amorphous In-Ga oxide (In:Ga = 1:5), Ga atom (neighbours O at 1.80, 1.80, 1.82 and 1.90 Å; nearest metal Ga at 2.82 Å; 3.75 Å from the defect) at an O vacancy (charge +2; the missing O was bonded to 4 Ga; nearest metals Ga at 2.2 Å, Ga at 2.3 Å, Ga at 3.1 Å, Ga at 3.1 Å and Ga at 3.1 Å)
functional: LAK on r2SCAN geometries
remark: such values missed their lab check; a learned potential made the glass; includes a lasting rearrangement of the glass
quadrupole interaction constant C_Q of the ⁷¹Ga nucleus: 26.1 MHz
quadrupole asymmetry parameter η: 0.69

amorphous Ga-Zn-O with Ga:Zn = 5:1, Ga atom (bonded to 5 O; 3.95 Å from the defect) at interstitial H (charge +1; as a hydroxyl; nearest metals Ga at 2.4 Å, Ga at 2.4 Å, Ga at 2.6 Å, Zn at 2.7 Å and Zn at 3.1 Å)
functional: HSE06 on r2SCAN geometries
remark: such values missed their lab check; a learned potential made the glass
quadrupole interaction constant C_Q of the ⁷¹Ga nucleus: 17.8 MHz